MnB2 (space group Pmmn, #59) | optPBE-vdW | net magnetization 0.1 Bohr magnetons per atom; vs experiment: MnB2 (AlB2 type, P6/mmm): saturation moment per atom = 0.0633 μB
Gd2S3-type Y2O3, (001) in-plane biaxial strain of +1.6% | PBEsol | electron effective mass m* 0.70 m_e
YbRuIn2 (space group Cmcm, #63), in the YbNiIn2 lattice | r2SCAN | mean nearest-neighbor separation 2.754 angstrom | average distance from the Ru site to its 9 nearest neighbors 2.822 angstrom
SrLa2Ni3Ag3 (space group P-62m, #189) | PET-OMat-S (machine-learned potential) (remark: without LO-TO splitting) | top zone-centre optical mode 206 cm^-1
BaInVF6 (space group P3m1, #156), up-up-down spin configuration | EV93 | largest atomic spin magnetic moment 1.855 Bohr magnetons
Mg4ZnS5 (space group R3m, #160), [11-20] axis strained uniaxially by -0.75% | AK13 | calculated Eg (direct) 4.154 eV
SrAsH (space group R3m, #160), (0001) in-plane biaxial strain of -0.75% | r2SCAN+rVV10 | hole eff. mass (directional harmonic avg.) 0.283 m_e | median optical excitation energy 4.513 eV | energy relative to the unstrained structure 0.667 meV per atom | mean in-plane stress σ∥ (positive = tensile) -0.595 GPa
MgPb3Se2Te2 (space group Cmm2, #35) | PBEsol+U | calculated band gap Eg 0.6 eV
Zr2CrMnCo2 (space group Cmcm, #63) | WC (remark: doubtful: it includes the strain energy of another functional's geometry) | ΔEf -0.3 eV per atom
BaCa2Ga4 (space group Immm) | PBEsol | volume 27 Å³ per atom
InGaP2 (space group P3m1, #156) | GFN1-xTB (tight binding) | lowest optical phonon frequency at Γ (imaginary shown as negative) 54.45 cm^-1
Mg2GdCu (space group I4/mmm, #139) | LDA (VWN) | near-Fermi-level density of states (DOS, window half-width ≈ 0.4 eV) 1.086 states/eV per atom | largest atomic spin magnetic moment 7.067 Bohr magnetons